DFT results

## B substituting for Si at the tetragonal MoSi2(110)/Ti-terminated TiN(111) coincidence interface, solute substitution for Si at a distance of 0.6 Å from the interface plane, one solute per 0.71 nm², 4:9 surface-cell coincidence, 0.1° rotation, strain on TiN 0.9% and 0.6%
r2SCAN meta-GGA results
remark: not checked against measurements; an idealized interface, with no sites tried inside the TiN
segregation energy relative to a substitutional site in bulk MoSi2 (negative = favorable segregation): -0.42 eV